We ran r²SCAN+rVV10 on CsTlRe2O8 (space group P-3m1) and found that its mean atoms-in-molecules (AIM) basin volume for Cs is 34.6 Å³, its mean atoms-in-molecules (AIM) basin volume for Tl is 31.0 Å³, its mean atoms-in-molecules (AIM) basin volume for Re is 12.4 Å³ and its mean atoms-in-molecules (AIM) basin volume for O is 19.6 Å³.
When CoNbHfSi₂ (space group C2/m) is calculated with r²SCAN, the Bader partial charge averaged over Hf sites is 1.59 e, the Bader partial charge averaged over Nb sites is 0.92 e, the Bader partial charge averaged over Co sites is -0.83 e and the Bader partial charge averaged over Si sites is -0.84 e.
When RhFeV₂ (space group P4/mmm) is calculated with r²SCAN, the NN V–Fe separation is 2.52 Å and the NN V–Rh separation is 2.64 Å.
We ran r²SCAN+rVV10 on YHo₂Rb₃Se₆ (space group C2/m) and found that its average volume per atom is 29.9 Å³/atom.
When AlBa₂SbSe₅ (space group Cmc2₁) is calculated with r²SCAN+rVV10, the NN Al–Se separation is 2.35 Å, the NN Sb–Se separation is 2.62 Å and the NN Ba–Se separation is 3.23 Å.
We ran r²SCAN+rVV10 on C₁₄H₁₇F₂NO₄ (space group P1̄) and found that its electric field gradient (EFG) V_zz at nitrogen nuclei is -9.64 ×10²¹ V/m², its electric field gradient asymmetry η at the nitrogen nucleus is 0.04, its magnitude of the N quadrupole coupling constant is 4.77 MHz and its max. NQR freq. (N) is 3.62 MHz.
When FeV₂Ge (space group Ama2) is calculated with r²SCAN, the C44 is 137 GPa, the C55 is 96.3 GPa and the C66 is 87.2 GPa.
When MnMo₂WB₄ (space group Amm2) is calculated with r²SCAN, the D(E_F) with spin-orbit interaction is 0.38 per eV per atom.
When Pd₆LiSi₄ (space group P6̄m2) is calculated with r²SCAN, the occupation n_4d per Pd atom is 9.3, the DOS-weighted average of E − E_F over occupied Pd 4d states is -4.23 eV, the occupation n_3p per Si atom is 2.8 and the DOS-weighted average of E − E_F over occupied Si 3p states is -4.29 eV.
When Na3Gd(CO3)3 (space group Ama2) is calculated with r²SCAN, the bulk modulus divided by modulus of rigidity is 2.10, the longitudinal sound velocity v_L is 5.66 km s⁻¹, the shear-wave speed c_s is 3.05 km s⁻¹, the average elastic wave velocity v_m is 3.41 km s⁻¹, the Debye characteristic temperature is 443 K and the glass limit of κ_lat is 1.2 W/m·K.
We ran HSE on CsKLi2Te2 (space group P4mm) and found that its computed band gap E_g is 2.99 eV.
When Sc₈PTe₃S₃ (space group R3̄m) is calculated with r²SCAN, the NN Sc–S separation is 2.55 Å, the NN Sc–P separation is 2.58 Å and the NN Sc–Te separation is 2.93 Å.
When Al₅Sr (space group P6/mmm) is calculated with r²SCAN, the wavelength of the dip in reflectivity is 620 nm and the reflectance at the local minimum of the reflection spectrum is 66 %.
When ZnZr₄Sc (space group P4/mmm) is calculated with r²SCAN, the net magnetization is 0.00 μB/atom.
When Pt₂FrS₃ (space group R3̄m) is calculated with r²SCAN+rVV10, the electric field gradient (EFG) V_zz at francium nuclei is -21.6 ×10²¹ V/m², the electric field gradient asymmetry η at the francium nucleus is 0.00, the electric field gradient (EFG) V_zz at sulfur nuclei is -6.20 ×10²¹ V/m², the electric field gradient asymmetry η at the sulfur nucleus is 0.43, the magnitude of the S quadrupole coupling constant is 10.4 MHz and the max. NQR freq. (S) is 5.37 MHz.
We ran r²SCAN on Sc4Pd2In5 (space group P2/m) and found that its resistivity × MFP, worst axis is 29.2 ×10⁻¹⁶ Ω m².